compound  system  functional  remark  anisotropic HFCC b(⁴⁷Ti) in A∥ = A_iso + 2b [MHz]
rutile (titanium dioxide)  oxygen-site vacancy, charge +1, spin 1/2, about Cs symmetry, nucleus: Ti with 5 O at 1.75 to 1.98 Å, 2.84 Å from the atom with the most spin  DD-PBE0 on HSE06 geometries  hardly checked against measurements for such a metal; the defect's images may have set the spin's place; its structure isn't quite that of the measured centre; the orbital term is left out, and may be large  -1.01